Compound	Symmetry	Functional	Theoretical Eg [eV]
thallium barium iodide (TlBa5I5)	#12	HSE06	0.00
Pd2CuAg intermetallic	#160	r²SCAN	0.00